r2SCAN+rVV10 run on Ni2SSe2Ta (P2_1/m) finished: average volume per atom = 18.6 Å3/atom
DFT (r2SCAN) run on LaPdSb2 (P4/nmm), neutral vacancy on the Sb sublattice finished: change in net spin moment caused by a single vacancy = 0.00 μ_B